{"compound": "formation of IrH(CO)3* and CO* from IrH(CO)4* on iridium (111) precovered with NH at an areal density of 5.8 × 10¹⁴ cm⁻²", "system": "supercell area of 1.03 nm²", "method": "harmonic transition-state theory on rev-vdW-DF2", "remark": "this method missed its lab check on clean surfaces' barriers; the layer rearranges into a higher form than its reference, and a lower one may exist; an earlier saddle may be higher; may be too fast, as any rise to the separated fragments isn't counted", "log10 γ (reaction probability per gas-phase collision with the surface, no blocking by the layer, 300 °C)": 0.0}
{"compound": "the reaction CH3CH2I* → CH3CHI* + H* on Rh(111) precovered with 1.9 acac per nm²", "system": "1.57 nm² cell, acac: acetylacetonate", "method": "harmonic transition-state theory on optB88-vdW//rev-vdW-DF2", "remark": "the same calculation in rev-vdW-DF2 missed its lab check on clean surfaces' barriers; any barrier to entering the layer is left out", "log10 γ (reaction probability per gas-phase collision with the surface, no blocking by the layer, 300 °C)": -1.2}
{"compound": "dissociation of adsorbed HCOOH into adsorbed HCOO and H on Cl-precovered Mo(321) (7.2 Cl atoms per nm²)", "system": "supercell area of 1.11 nm²", "method": "harmonic transition-state theory on RPBE//rev-vdW-DF2", "remark": "any barrier to entering the layer is left out", "log10 γ (reaction probability per gas-phase collision with the surface, no blocking by the layer, 300 °C)": -8.2}
{"compound": "dissociation of adsorbed (CH3)3CNH2 into adsorbed CH3C(CH2)(CH3)NH2 and H on O-precovered Ru(0001) (9.8 O atoms per nm²)", "system": "supercell area of 1.02 nm²", "method": "harmonic transition-state theory on rev-vdW-DF2", "remark": "this method missed its lab check on clean surfaces' barriers; any barrier to entering the layer is left out; may be too fast, as any rise to the separated fragments isn't counted", "log10 γ (reaction probability per gas-phase collision with the surface, no blocking by the layer, 300 °C)": 0.0}
{"compound": "elementary step SiHCl3* → SiCl3* + H* on TaSi2(10-12) (Si termination) with CH3 pre-adsorbed at 7.9 per nm²", "system": "supercell area of 1.53 nm²", "method": "harmonic transition-state theory on optB88-vdW//rev-vdW-DF2", "remark": "the same calculation in rev-vdW-DF2 missed its lab check on clean surfaces' barriers; the layer has a lower arrangement that the search missed; the surface itself rearranges; the barrier may be too low, as DFT didn't follow the whole path; may be too fast, as any rise to the separated fragments isn't counted", "log10 γ (reaction probability per gas-phase collision with the surface, no blocking by the layer, 300 °C)": -7.8}
{"compound": "reaction Ti(N(CH3)2)2Cl2* → Ti(CH3NCH2)(N(CH3)2)Cl2* + H* on Si-terminated C54-TiSi2(111) precovered with 7.3 CH3 per nm²", "system": "supercell area of 1.36 nm²", "method": "harmonic transition-state theory on r2SCAN+rVV10//rev-vdW-DF2", "remark": "the same calculation in rev-vdW-DF2 missed its lab check on clean surfaces' barriers; the layer has a lower arrangement that the search missed; the surface itself rearranges; counts from the reactant's rearranged layer; may include a further rebuilding of the surface; may be too fast, as any rise to the separated fragments isn't counted", "log10 γ (reaction probability per gas-phase collision with the surface, no blocking by the layer, 300 °C)": -15.1}
{"compound": "the reaction Si3H8* → SiH3SiHSiH3* + H* on Ni-terminated δ-Ni2Si(100) (axes b < a < c) precovered with 5.7 CO per nm²", "system": "1.05 nm² cell", "method": "harmonic transition-state theory on optB88-vdW//rev-vdW-DF2", "remark": "the same calculation in rev-vdW-DF2 missed its lab check on clean surfaces' barriers", "log10 γ (reaction probability per gas-phase collision with the surface, no blocking by the layer, 300 °C)": 0.0}
{"compound": "reaction Cu(P(CH3)3)(acac)* → Cu(CH3C(O)CHC(CH2)O)(P(CH3)3)* + H* on Al-terminated θ-CuAl2(001) precovered with 1.6 acac per nm²", "system": "1.83 nm² cell, acac: acetylacetonate", "method": "harmonic transition-state theory on r2SCAN+rVV10//rev-vdW-DF2", "remark": "the same calculation in rev-vdW-DF2 missed its lab check on clean surfaces' barriers; the surface itself rearranges; any barrier to entering the layer is left out; may be too fast, as any rise to the separated fragments isn't counted", "log10 γ (reaction probability per gas-phase collision with the surface, no blocking by the layer, 300 °C)": 0.0}